Calculated properties

Crystal, System, Theory, Remark, Result
a regular Si-Si bond near the interface of SiO2 on Si(001) (model 2), "1.9 Å into the Si from interface 1, total charge 0, reaction: Si-Si + HF → Si-F + H-Si", HSE06 hybrid DFT, one path at one site in one model; an end point may not be fully relaxed; not checked against measurements, activation energy of the reverse reaction 2.47 eV
adsorbate-free wurtzite-type ZnO(10-10), "etch step SF4(g) → F (on 2 Zn) + SF3 (on 1 O) (SF4 breaking its S-F bond), 1.34 nm² supercell", HSE06-D3(BJ)//r²SCAN+rVV10, not checked against measurements; a barrierless path may exist; the path starts from an adduct; the saddle covers only a later part of the step; the saddle covers only part of the step, activation energy of the reverse reaction 0.07 eV
Ga dangling bond back-bonded to three As atoms near the HfO2/GaAs(110) interface, "1.0 Å into the GaAs from interface 2, the lower (110) face of GaAs against HfO2, total charge 0, reaction: Ga• + NH3 → Ga-NH2 + H", HISS, "one path at one site in one model; the released atom ends up bonded, not free; not checked against measurements", activation energy of the reverse reaction 1.12 eV
chlorine-passivated Si0.5Ge0.5(100)-2×1 surface with a single Cl bonded to every dimer atom, "etch step (*Si)GeCl3 → *SiCl + GeCl2(g) (GeCl2 leaving; once the site has reacted with 2 Cl2), at the Ge that starts bonded to Cl at 2.18, Cl at 2.18, Cl at 2.20, Cl at 2.77 and Si at 2.53 Å, whose 2.18 Å bond breaks, whose 2.53 Å bond breaks, 1.22 nm² cell", RPBE//r²SCAN+rVV10, r2SCAN+rVV10 missed its lab check on barriers; a lower path may exist; includes the strain of a crowded layer; may include the relief of strain in an etched pit; one random arrangement of the alloy; other bonds change too, energy barrier for the back reaction from the adsorbed product complex 1.89 eV
"near-interface trivalent silicon (two Si back bonds, one O back bond), HfSiO4 on Si(001)", "0.7 Å into the Si from interface 1, the upper (001) face of Si against HfSiO4, total charge +1, reaction: Si-H → bare Si + H in a nearby bond", HSE06 hybrid DFT, one path at one site in one model; this method missed its lab check, activation energy of the reverse reaction 0.79 eV
Re(0001) with 1.0 Br per nm² on its terrace, "etch step *ReBr2 + *Br → ReBr3(g) (the Re is an adatom, and takes Br from the terrace), 1.05 nm² cell", RPBE//r²SCAN+rVV10, not checked against measurements, energy barrier of the back reaction from the adsorbed products 0.30 eV
"dangling-bond C adatom (over second-layer C, Si3 backbonds) near N-treated SiO2/4H-SiC on the polar faces", "0.5 Å into the amorphous SiO2 from interface 1, the Si face, (0001), of 4H-SiC against nitrided SiO2, total charge +1, reaction: C-H → bare C + H in a nearby bond", HISS, "one path at one site in one model; a route with other bond changes is lower; the bonds that change differ from those named; an end point may not be fully relaxed; more than one step, with one saddle converged; the path dips below its end; the same calculation in HSE06 missed its lab check", activation energy of the reverse reaction 0.58 eV
chlorine-terminated Ge(111) surface, "reaction PH3(g) + Cl* → PH2* + HCl(g) (exchange with a surface group; the two bonds swap partners) at a surface Ge atom, surface cell area 1.25 nm²", HSE06-D3(BJ)//r²SCAN+rVV10 with a CCSD(T) cluster correction, not checked against measurements; a higher saddle may lie on the way; the saddle covers only a later part of the step; the saddle covers only part of the step, reverse barrier height with respect to the products in their adsorbed state 1.55 eV
"silicon dangling bond backed by one germanium, one oxygen and one silicon atom near the interface of HfO2/SiO2 on Si0.75Ge0.25(001) strained to the silicon lattice", "0.6 Å into the Si0.75Ge0.25 from interface 1, the upper (001) face of Si0.75Ge0.25 against SiO2, total charge 0, reaction: Si-H + H2S → Si-SH + H2", RPBE, one path at one site in one model; an end point may not be fully relaxed; the products have a lower arrangement; not checked against measurements, activation energy of the reverse reaction 2.16 eV
F-Si(111) surface with each top Si atom singly terminated, "etch step Cl2(g) → Cl (on a further Si) + Cl (on a further Si), with the surface's Si-Si and Si-Si parted, and Si-F formed (the first reaction of Cl2 near the Si-Si back bond of (*Si)SiF3; once the site has reacted with 2 F2), 1.15 nm² supercell", rev-vdW-DF2//r²SCAN+rVV10, "r2SCAN+rVV10 missed its lab check on barriers; a ligand bridges two atoms, which the equation doesn't show; an adsorbed atom starts beneath the surface; another bond may react more easily", activation energy of the reverse reaction 1.29 eV
clean InN(0001)-(2×2) surface with In adatoms, "reaction HCl(g) → Cl* + H* (dissociative adsorption; Cl goes to the In adatom and H to the In rest atom) at an adatom and the nearest rest atom (bare In and bare In), surface cell area 1.30 nm²", r²SCAN+rVV10, this method missed its lab check on barriers; a barrierless path may exist; its electronic state is in doubt; the path was followed in a higher electronic state, reverse reaction barrier 1.70 eV
regular Si-O bond near the Si4O5N2/Si(001) interface, "1.4 Å into the amorphous Si4O5N2 from interface 1, total charge 0, reaction: among the atoms of Si-O + H2, a step that breaks H-H and forms Si-H and O-H", r²SCAN+rVV10, one path at one site in one model; a more direct path may be much lower; the products have a lower arrangement; not checked against measurements, activation energy of the reverse reaction 1.15 eV
clean m-WO3(001), "etch step HF(g) → F (on 1 W) + H (on 1 O) (HF splitting its H-F bond, starting over W and O), surface unit cell of 1.08 nm²", RPBE//r²SCAN+rVV10, not checked against measurements; the product is barely a minimum, "Ea,rev -0.03 eV"
Ga dangling bond back-bonded to three N atoms near the Al2O3/Al0.25Ga0.75N(0001) interface, "0.9 Å into the Al0.25Ga0.75N from interface 1, the Ga face, (0001), of Al0.25Ga0.75N against Al2O3, total charge 0, reaction: among the atoms of Ga-F + H2O, a step that breaks Ga-F, O-Al, Al-F and O-H and forms O-H, Al-O and Al-F", r²SCAN+rVV10, one path at one site in one model; a more direct path may be much lower; not checked against measurements, activation energy of the reverse reaction 1.02 eV
"bare tetragonal SrTiO3(001), SrO-ended", "etch step SF4(g) → F (on 2 Sr) + F (on 3 Sr and 1 Ti) + SF2 (on 2 O and 2 Sr), with the surface's Ti-O, Sr-O and Sr-O parted (SF4 breaking its S-F bond), 1.21 nm² cell", r²SCAN+rVV10, not checked against measurements; the path starts from an adduct; the saddle covers only a later part of the step; the saddle covers only part of the step, "Ea,rev 2.00 eV"
"NH2/NH-terminated β-Si3N4(10-10) (4.5 NH2/nm², 4.5 NH/nm²)", "etch step (*N)SiF3 + H2O(g) → *NH + SiF3(OH)(g) (H2O breaking the last Si-N back bond; once the site has reacted with 2 HF; the site also has a dative bond to *NH2), 1.32 nm² supercell", HSE06-D3(BJ)//r²SCAN+rVV10 with a ωB97M-V cluster correction, r2SCAN+rVV10 missed its lab check on barriers; a higher saddle may lie on the way; the by-product is still bonded, "energy barrier for the back reaction from the adsorbed product complex 1.36 eV; effective activation energy Ea,eff (largest rise from any state to any subsequent state, desorption included) 1.09 eV"